Compound	Space group	System	Theory	Remark	Result
gas-phase reaction BMe2(NHiPr) → BMe2(NH2) + propene	-	-	PBE0-D3(BJ)	not checked against measurements	activation enthalpy at 298 K (one step) 341.1 kJ/mol; activation entropy at 298 K and 1 bar (one step) 13 J/(mol K)
the reaction CH2CO* → CH2* + CO* on Ni-terminated δ-Ni2Si(100) (axes b < a < c)	-	-	harmonic transition-state theory on RPBE//rev-vdW-DF2	-	log10 of the forward rate constant in s⁻¹ (200 °C) 12.5; log10 of the forward rate constant in s⁻¹ (300 °C) 12.6; log10 of the forward rate constant in s⁻¹ (400 °C) 12.7; log10 of the backward rate constant in s⁻¹ (300 °C, per site at unit coverages) 5.6; log10 of the reaction probability per collision from the gas (300 °C) -0.1
rutile germanium(IV) oxide	-	(F_O–Vac_O) defect complex, charge +1, atom: O with 3 Ge at 1.78 to 1.88 Å, 3.9 Å from the defect	r²SCAN	-	Bader charge of O (ground state) -1.31 e; change in the Bader charge of O (from the perfect crystal) -0.02 e
electron-induced dipolar dissociation of gaseous MoCl2Br into Cl⁻ and MoClBr⁺	-	-	r2SCAN-D4//ωB97X-D3(BJ)	not checked against measurements	thermochemical threshold energy at 0 K 8.87 eV
carbon	No. 227	Cl_C, charge state -1, 2 unpaired electrons, free-carrier scattering neglected, defect concentration 1 × 10²⁰ cm⁻³	PBEsol (partly with r2SCAN force constants) + T-matrix and Boltzmann transport	the same calculation in r2SCAN missed its lab check on dopants that give free carriers; leaves out scattering by the defect's spin or reorientation; from a small supercell, whose images affect the defect strongly; the force constants are rough	mean phonon-defect scattering rate from the mass change alone (4 THz) 0.19 ns⁻¹; mean phonon-defect scattering rate from the mass change alone (6 THz) 1.2 ns⁻¹; mean phonon-defect scattering rate from the mass change alone (8 THz) 5.5 ns⁻¹; mean phonon-defect scattering rate from the mass change alone (12 THz) 94 ns⁻¹; mean phonon-defect scattering rate from the mass change alone (16 THz) 120 ns⁻¹; mean phonon-defect scattering rate from the mass change alone (24 THz) 67 ns⁻¹
Si(nPr)Cl3 adsorbed on hydroxylated monoclinic ZrO2(-111), with 4.5 bridging OH per nm²	-	coverage 0.75 per nm², reacted: split into SiC3H7Cl2 (on O and Zr) and Cl (on Zr), 1 Si-Cl bond opened	rev-vdW-DF2//r2SCAN+rVV10	not checked against measurements; other products may be lower	reactive adsorption energy from the gas (negative if exothermic) -2.11 eV
free-standing (110) slab of tetragonal (P42/nmc) HfO2 with 6 cation layers	-	orientation given for a 3.6 × 3.6 × 5.2 Å bulk cell, each surface carrying 1 adsorbed HCl per 26 Å²	r2SCAN+rVV10	not checked against measurements; the film left that phase as it relaxed, and what it became depends on the search	spacing between cation layers 1 and 2 (counted from the surface, mean of both faces) 2.602 Å; spacing between cation layers 2 and 3 (counted from the surface, mean of both faces) 2.623 Å; spacing between cation layers 3 and 4 (counted from the surface, mean of both faces) 2.619 Å
YNi3Ga2	No. 191	r2SCAN-relaxed structure	LAK + Boltzmann transport with a constant mean free path	not checked against measurements	transverse orbital magnetoresistance Δρ/ρ (averaged over three axes, with field times mean free path at 100 T nm) 3.0 %; transverse orbital magnetoresistance Δρ/ρ (averaged over three axes, with field times mean free path at 1000 T nm) 86 %; longitudinal orbital magnetoresistance Δρ/ρ (averaged over three axes, with field times mean free path at 100 T nm) 1.5 %; longitudinal orbital magnetoresistance Δρ/ρ (averaged over three axes, with field times mean free path at 1000 T nm) 31 %
the reaction Al(C2H5)Cl* → Al(C2H5)* + Cl* on Al/Co-terminated CoAl(110)	-	-	rev-vdW-DF2	-	Al-Cl distance in the transition state (breaking bond) 2.62 Å; magnitude of the transition state's imaginary frequency (rigid slab) 67 cm-1; net Bader charge on the adsorbate in the transition state 0.32 e; zero-point correction to the forward barrier 0.00 eV
adsorbate-free Si(001)-(2×1)	-	neutral Al atom on Si's site, 2.36 nm² surface cell	HSE06-D3(BJ)//r2SCAN+rVV10	r2SCAN+rVV10 missed its lab check; includes a rearrangement of the surface; its electronic state is in doubt; may include the trapping of the dopant's carrier	segregation energy from the ninth atomic layer to the third atomic layer (under a dimer row) (negative if favourable) -0.94 eV; segregation energy from the ninth atomic layer to the fourth atomic layer (under a dimer row) (negative if favourable) -0.40 eV
indium gallium zinc oxide	No. 10	(Zn_Ga–Vac_O) defect complex, Ga and Zn ordered in rows, charge +1, on the O site with 2 Ga at 1.88 to 2.15 Å and 2 Zn at 1.97 Å, atom: O with 1 Zn at 1.94 Å and 3 In at 2.19 to 2.22 Å, 1.9 Å from the defect	r²SCAN	-	Bader charge of O (ground state) -1.28 e; change in the Bader charge of O (from the perfect crystal) 0.02 e
gaseous Sn(NCO)4	-	name: tetrakis(isocyanato)tin	ωB97M-V without VV10//ωB97X-D3(BJ)	-	dipole moment 0.47 D
bare Pt(111)	-	reaction [C5H14NSi]* + MoO2Cl2 → Cl* + [C5H14NSi]MoO2Cl* at a full inhibitor layer of (dimethylamino)trimethylsilane (bound by SiMe3(NMe2) → SiC5H14N* + ½ H2; 1.8 per nm²), 1.67 nm² cell, gas at 10 Pa	transition-state theory on r2SCAN+rVV10	not checked against measurements; from a constrained structure, not a true saddle; the top may be a constrained point on the way into the layer; with estimated vibrations	log10 of the prefactor of the reaction from the adsorbed state in s⁻¹ (400 °C) 12.6; log10 of the rate constant of the reaction from the adsorbed state in s⁻¹ (400 °C) 10.4
a vacancy of O at the 180° domain wall on (100) in tetragonal PbTiO3	-	with a and b clamped to SrTiO3, charge +2, defect at (0.5, 0, 0.5) of the non-polar parent's cell, one defect per 65 Å² of wall, wall moving held flat	r2SCAN on r2SCAN+rVV10 geometries	not checked against measurements	barrier for the same area of wall without the defect 0.331 eV
free-standing (01-11) film of 6 cation layers cut from hexagonal (P-3m1) La2O3	-	hkl for a 3.9 × 3.9 × 6.1 Å cell, 2×1 in-plane cell, +1 H2O per face per 55 Å²	one-shot HSE06 on r2SCAN+rVV10 orbitals and geometries	not checked against measurements; sensitive to the arrangement of H	change in ionisation energy from the bare film (from the bulk band edge, mean of both faces) 0.09 eV
bcc Mo(211) roughened by a compact island of about half a monolayer of its own atoms	-	slab supercell with a 146 Å² surface area per side	LAK + Boltzmann transport	the same calculation in r2SCAN missed its lab check	diffuseness 1 - p of electron scattering (share of drift momentum lost, 0 if specular) 0.763; added resistivity times thickness per surface of a thick film (averaged over current directions) 9.05 μΩ cm nm; added resistivity times thickness per surface of a thick film (current along [1-1-1]) 7.94 μΩ cm nm; added resistivity times thickness per surface of a thick film (current along [01-1]) 10.16 μΩ cm nm
NHNH on Hf/N-terminated HfN(100)	-	-	optB88-vdW//rev-vdW-DF2	the same calculation in rev-vdW-DF2 missed its lab check on binding energies; the program warned about an electronic state	harmonic free energy of adsorption at 10 Pa (200 °C) -1.96 eV; harmonic free energy of adsorption at 10 Pa (300 °C) -1.71 eV; harmonic free energy of adsorption at 10 Pa (400 °C) -1.46 eV
interstitial H near the interface of Si3N4 on Si(001)	-	8.5 Å into the Si from interface 1, bonded to 2 Si at charge +1, bonded to 1 Si at charge -1	HSE06	one site in one model; shallow levels aren't counted	stable charge with the Fermi level at the VBM of Si 1 e; stable charge with the Fermi level at the CBM of Si -1 e
monoclinic (P21/c) Hf0.5Zr0.5O2 with Mg on 3.12% of the cation sites and compensating vacancies on 1.56% of the O sites	-	clamped to the polar phase's (001) plane at +1% biaxial strain, in its own lowest orientation, one quasi-random Zr16Hf15MgO63 cell	r2SCAN+rVV10	-	effective coordination number of Mg 5.7; mean bond length of Mg 2.128 Å; effective coordination number of Hf 6.7; mean bond length of Hf 2.131 Å; effective coordination number of Zr 6.7; mean bond length of Zr 2.143 Å
c-elemental silicon	-	(C_Si–Vac_Si) defect complex, μ_tot(q = +1) = 1 μB, μ_tot(q = 0) = 0 μB	HISS	the spin is unsure; may be a broken-symmetry spin state; this method missed its lab check	transition level above valence band (+1/0) 0.34 eV; transition level below conduction band (+1/0) 1.08 eV
C54 TiSi2	Fddd	r2SCAN structure, axes a < b < c	PBEsol + Boltzmann transport with a constant mean free path	not checked against measurements	transverse orbital magnetoresistance Δρ/ρ (averaged over three axes, with field times mean free path at 100 T nm) 0.57 %; transverse orbital magnetoresistance Δρ/ρ (averaged over three axes, with field times mean free path at 1000 T nm) 24 %; longitudinal orbital magnetoresistance Δρ/ρ (averaged over three axes, with field times mean free path at 100 T nm) 0.27 %; longitudinal orbital magnetoresistance Δρ/ρ (averaged over three axes, with field times mean free path at 1000 T nm) 10 %
Si0.5Ge0.5(100)-(2×1), with one Cl on each dimer atom	-	reaction Cl* + SiH4 → H* + SiH3Cl, 1.22 nm² cell	optB88-vdW//r2SCAN+rVV10	r2SCAN+rVV10 missed its lab check on barriers; one random arrangement of the alloy	activation barrier (from the adsorbed state) 1.24 eV; transition-state energy (relative to the separated reactants) 1.05 eV
gas-phase dissociation ZrCl3(OMe) → ZrCl3 + OCH3	-	-	r2SCAN-D4//ωB97X-D3(BJ)	not checked against measurements	bond dissociation energy at 0 K 4.83 eV
amorphous In-Ga-Zn-O (In:Ga:Zn = 3:1:1)	-	O atom (bonded to 2 In and 1 Ga; 3.37 Å from the defect) at an O vacancy (charge +2; the missing O was bonded to 4 In; nearest metals In at 2.4 Å, Ga at 2.4 Å, In at 2.6 Å, In at 2.7 Å and In at 2.7 Å)	r²SCAN	such values missed their lab check; a learned potential made the glass; the structure isn't a minimum in HSE06	quadrupole coupling C_Q of ¹⁷O 3.15 MHz; field-gradient asymmetry η 0.81